Simulation summary

* monoclinic ZrO2 (P2_1/c), oxygen vacancy defect next to a scandium substitutional on zirconium (Vac_O–Sc_Zr), charge +2, spin 1/2, on the O site with 3 Zr at a mean 2.09 Å, about C1 symmetry, nucleus: Zr with 7 O at 2.05 to 2.36 Å, 2.36 Å from the atom with the most spin: HSE06 hybrid DFT (remark: the isotropic part lacks core polarization) axial ⁹¹Zr hyperfine coupling b (A∥ = a + 2b) -0.65 MHz
* ZrHfO4 (Pc), yttrium substitutional on hafnium next to a tungsten substitutional on hafnium (Y_Hf–W_Hf), polar orthorhombic phase, Hf and Zr in alternate (001) planes, charge -1, spin 1, about C1 symmetry, nucleus: Zr with 7 O at 2.04 to 2.31 Å, 3.43 Å from the atom with the most spin: r2SCAN on HSE06 geometries (remark: hardly checked against measurements for such a metal; the isotropic part lacks core polarization; in a test radical the isotropic part was over 25% off the all-electron value) axial ⁹¹Zr hyperfine coupling b (A∥ = a + 2b) -0.42 MHz